SevenNet-0 (machine-learned potential) predicts that CrNi2Al (Pm-3m) (remark: not the ground state) has a formation energy of -0.23 eV/atom.

PBEsol predicts that Y3TiN (Pm-3m) has a formation energy of -0.53 eV/atom.

rev-vdW-DF2 gives SrIn2O4 (R-3m) a formation energy of -2.05 eV/atom.

r²SCAN+rVV10 gives VHf3S4Te4 (P3m1) a formation energy of -1.27 eV/atom.

MACE-MPA-0 (machine-learned potential) gives InSc2Ni (P4/mmm) a formation energy of -0.47 eV/atom.

HSE06 gives BaZnPb2 (I4/mmm) (remark: doubtful: it includes the strain energy of another functional's geometry) a formation energy of -0.29 eV/atom.

WC predicts that CsCoBr3 (Pm-3m) (remark: not the ground state; doubtful: it includes the strain energy of another functional's geometry) has a formation energy of -0.92 eV/atom.

OFR2 gives Ba2Pt2Pd2As3 (I-4m2) a formation energy of -0.85 eV/atom.

r²SCAN gives Rh5InAl4 (P4/mmm) a formation energy of -1.03 eV/atom.

SevenNet-l3i5 (machine-learned potential) gives LiAgHgSiTe4 (Pc) a formation energy of -0.31 eV/atom.

vdW-DF-cx predicts that Ga4AlAs3Sb2 (Imm2) (remark: doubtful: it includes the strain energy of another functional's geometry) has a formation energy of -0.25 eV/atom.

BEEF-vdW predicts that Co2Ti3Ge4 (C2/m) (remark: doubtful: it includes the strain energy of another functional's geometry) has a formation energy of -0.39 eV/atom.